Computed values

[GGA-PBEsol] ordered Ge0.5Si2Sn0.5C2 in #82: Voigt–Reuss–Hill shear modulus = 122.1 GPa, aggregate Young's modulus Y (VRH) = 293.0 GPa, c11 = 296.0 GPa, c12 = 80.28 GPa, c13 = 107.3 GPa, c33 = 281.4 GPa